Calculated properties

r²SCAN gives an O atom (bonded to 2 Ga and 1 Zn; 2.93 Å from the defect) at an O vacancy (charge +2; the missing O was bonded to 1 In, 1 Ga and 2 Zn; nearest metals Ga at 2.2 Å, In at 2.4 Å, Zn at 2.7 Å, Zn at 2.9 Å and Ga at 3.3 Å) in amorphous InGaZnO4 generated with a cooling rate of 270 K/ps (remark: such values missed their lab check; a learned potential made the glass) a quadrupole coupling C_Q of ¹⁷O of 5.42 MHz and a field-gradient asymmetry η of 0.83.